Computed values

Calculations on RuTiW4Ta4 [P-1, No. 2] with PET-OMat-S (machine-learned potential) yield a GH of 82.69 GPa, a polycrystalline Young's modulus (Hill) of 221.7 GPa, an ω_max(Γ) of the simulation cell of 264.5 cm^-1, a ΔH_mix relative to Ta2W2Ru (C2/m) and Ta2W2Ti (C2/m) of -76.38 meV/atom, a Poisson's ratio from the Hill-averaged bulk and shear moduli of 0.340 and a longitudinal wave speed cL in a polycrystal of 4.621 km s⁻¹. With MACE-MPA-0 (machine-learned potential), we obtain for CdLuCsBr6 [P312, No. 149] a GH of 5.17 GPa, a polycrystalline Young's modulus (Hill) of 13.47 GPa, an elastic tensor component C11 of 22.39 GPa, an elastic tensor component C12 of 9.28 GPa, an elastic tensor component C13 of 7.42 GPa and an elastic tensor component C33 of 13.22 GPa.